According to HSE, hexagonal WCo3 (P-6m2) (remark: doubtful: it includes the strain energy of another functional's geometry) has a formation energy from the elements of 0.3 eV per atom.

According to GGA-PBEsol, RhAg3Cu4 (P2/m) has a formation energy from the elements of 0.2 eV per atom.